Simulation summary

At the DFT-r2SCAN level, F_i in niobium carbide (Fm-3m) (another low-energy configuration, substitutional F on the C sublattice with the ejected C left off-lattice, F with 6 Nb and 4 C neighbors and 0.42 Å from the closest C site of the perfect crystal) shows a lowest of the three local vibrational mode energies of F (host atoms fixed) of 32 meV, an intermediate ħω of the three localized F modes in a rigid host lattice of 34 meV and a highest of the three localised-mode energies of fluorine (frozen host) of 42 meV.
According to DFT-r2SCAN, F_i in cobalt disilicide (Fm-3m) (metastable site, F coordinated by 2 Si, Co host atoms relaxed off their lattice sites, 1.07 Å from nearest ideal Co site) has a lowest of the three local vibrational mode energies of F (host atoms fixed) of 27 meV, an intermediate ħω of the three localized F modes in a rigid host lattice of 35 meV and a highest of the three localised-mode energies of fluorine (frozen host) of 50 meV.